Simulation summary

crystal  case  method  remark  ¹⁷O quadrupole coupling C_Q (eQV_zz/h) [MHz]
amorphous InGaZnO4 (cooled at 270 K/ps)  O atom (bonded to 2 Ga and 1 Zn at 1.81 to 1.97 Å), defect-free, quenched sample 4  r²SCAN with semicore states  such values missed their lab check; a learned potential made the glass  5.62